When an interstitial H atom (H_i) in m-hafnium(IV) oxide (in the q = -1 charge state) is calculated with DFT (r2SCAN), the H–Hf distance (3rd nearest Hf atom) is 2.52 Å and the H–Hf stretching force constant for the 3rd nearest Hf atom is -1.4 eV/Å².